First-principles data

formula & space group & case & functional & remark & result \\
\hline
MgAl2O4 spinel & Fd-3m & Y on Mg's site & HSE & a lower state may be missing; a further charge may be stable; this method missed its lab check & highest stable charge q 1 e; lower limit of the stable charge states 0.00 e \\
tantalum nitride (TaN) & P-62m, hexagonal & vanadium diffusion by exchange with a vacancy, on the Ta sublattice, in a pair with one Ta vacancy & PBEsol on r2SCAN geometries & not checked against measurements; activation energies built on it missed their lab check & activation energy for migration within the (001) plane 4.03 eV; upper-bound activation energy for migration in three dimensions 4.66 eV; highest saddle-point energy for solute jumps, relative to the most stable solute–vacancy pair 2.96 eV \\
perovskite SrZrO3:La,Na (1 La_Sr + 1 Na_Sr per 8 f.u.) & - & most stable configuration found, stress-free, Pm symmetry, pseudocubic setting (a ≤ b ≤ c) & GGA-PBEsol & not checked against measurements; includes local shifts around the defects & avg. Zr polar shift ∥ a 0.000 Å; average polar displacement of Zr along b 0.012 Å; mean polar displacement Δ_Zr along c 0.028 Å \\
gas-phase dissociative ionization e⁻ + MgCp(CF3) → Mg(CF3) + Cp⁺ + 2 e⁻ & - & - & B2GP-PLYP-D3(BJ)//ωB97X-D3(BJ) & not checked against measurements & thermodynamic threshold energy at 0 K 11.83 eV \\
amorphous indium zinc oxide with an atomic In:Zn ratio of 2:1 & - & O atom (bonded to 3 In; 2.62 Å from the defect) at interstitial H (charge +1; as a hydroxyl; nearest metals Zn at 2.4 Å, In at 2.8 Å, In at 2.8 Å, In at 2.9 Å and In at 3.2 Å) & HSE06 on r2SCAN geometries & such values missed their lab check; a learned potential made the glass & C_Q(¹⁷O) 4.35 MHz \\
As dangling bond (backed by two Ga and one Al) with S in place of the As near the interface of Al2O3 on As-terminated GaAs(001) & - & in the GaAs layer, 1.0 Å from its lower arsenic-terminated (001) boundary with Al2O3 (interface 2) & TASK & one site in one model; shallow levels aren't counted & defect charge q stable over the whole GaAs bandgap 0.00 e \\
PtAl2 & Fm-3m & Ca migration by the vacancy mechanism, on Al's site, paired with a vacancy of Al & PBEsol on r2SCAN geometries & the same calculation in r2SCAN missed its lab check & activation energy of diffusion at a fixed vacancy concentration 0.34 eV \\
β-Si3N4(0001) surface with 6.0 NH2 and 6.0 NH groups per nm² & - & etch step (*N)2(*NH)SiF + HF(g) → (*N)2SiF2···*NH2 (HF adding across the Si-N back bond (to *NH), with a neighbouring group of the surface as the proton's relay), cell area 1.50 nm² & RPBE//r2SCAN+rVV10 & not checked against measurements & reactant adsorption energy before reaction (negative means binding) -0.40 eV \\